Crystal  Symmetry  System  Method  Density of states within about 0.4 eV of the Fermi level [states/eV per atom]
TiAl3-type TaPd₃  -  Ti at the Ta position (TiTa), 1 out of 9  HSEsol  0.274
AgSnBi  F-43m, no. 216  -  vdW-DF3-opt2  0.398
Ti4IrAu  P4/mmm  Cu substituting for Ir, 1 in 4  HSEsol  0.362
mitrofanovite Pt3Te4  R-3m  Ir substituting for Pt (next to 3 Pt and 3 Te), 1 in 12  GGA-PBEsol  0.353
Zr₆CN₂  P-31m, no. 162  neutral Zr vacancy (VZr), calculated in a cell of 27 atoms  DFT-LDA  0.850
Sr₂Rh₃Sn  R-3m, no. 166  -  HSE  0.413
VW₃CN₃  P3m1, no. 156  neutral C vacancy (Vac_{C}), calculated in a cell of 32 atoms  HISS+SOC  0.314
CuAg₆Pd₅Sn₄  Fmm2, no. 42  -  GAM  0.354
Pd₂Ge  P31m, no. 157  Ti at the Pd position (TiPd) (11-fold site), 1 out of 18  r²SCAN  0.326
Sc₂HfB₆  P6/mmm, no. 191  neutral B vacancy (VB), calculated in a cell of 27 atoms  HISS  0.235
Hf4SSe4Te3  P1  -  HSE06+D3(BJ)  0.123
Ti2Pd2Ni2InAl  P-4m2  Li substituting for Pd, 1 in 8  HSE  0.519
Co2AuAgSn4  C2/m  -  HSE  0.418
β-niobium subcarbide  P-31m, no. 162  Ce at the Nb position (CeNb), 1 out of 18  r²SCAN  0.573
TaW₂Mo₈  C2/m, no. 12  -  r2SCAN+SOC  0.499
BaCo₆As₄  I4/mmm, no. 139  -  optPBE-vdW  0.768